Calculated properties

Task: estimate the r2SCAN result for orthorhombic WIrBeB3 (space group Pmc2_1, #26).
Answer: formation energy -0.20 eV per atom

Task: estimate the r2SCANh result for tetragonal Mg3Zn2As2Te2 (space group P-4m2, #115).
Answer: volume 26.2 Å³ per atom

Task: estimate the r2SCAN result for rhombohedral Rb2LiWBr6 (space group R3m, #160).
Answer: volume 31.2 Å³ per atom

Task: estimate the vdW-DF3-opt2 result for β-copper pyrophosphate.
Answer: mean voltage with Li down to 1.5 V 3.25 V, capacity for Li down to 1.5 V 467 mAh/g and share of the capacity that fully reducing Cu could supply 76 %